Calculated properties

With ωB97M-V/SMD//B3LYP-D4 with no outer waters, we obtain for [Pb(C3H4N2)2(H2O)4]²⁺ in aqueous solution (distorted pentagonal pyramidal, singlet, ligand bound by 2 ring N, protonated at ring N ×2; ligand, in any protonation state: pyrazole) an IAO partial charge of Pb of 1.24 e, a mean intrinsic atomic orbital charge per pyrazole ligand of 0.19 e, an average intrinsic atomic orbital (IAO) charge per coordinated water molecule of 0.10 e and an IAO partial charge of the most positively charged hydrogen atom of 0.425 e.